DFT results

Formula	Space group	Case	Method	Result
α-O	C2/m	at 1.5 GPa	r²SCAN+SOC	largest on-site spin moment 0.834 Bohr magnetons; largest single-atom μ$_{orb}$ (magnitude) 0.001 Bohr magnetons
CsFeF6	R-3m	on the lattice of FrFeF6	r2SCAN	largest on-site spin moment 2.414 Bohr magnetons